DFT results

| Compound | Case | Theory | Remark | Harmonic vibrational frequency [cm^-1] |
|---|---|---|---|---|
| Si(110) with adsorbed H covering the rest of the surface | gain peak (mostly the Si-H stretch of SiH bonded to three Si) in the infrared difference spectrum (after less before, reacting groups only, field normal to the surface, 20 cm-1 line width) of the step GeH4(g) → GeH3* + H* (at two bonded surface atoms (bare Si and bare Si)), 1.3 nm² cell | r2SCAN+rVV10 | the product may have lower forms | 2143 |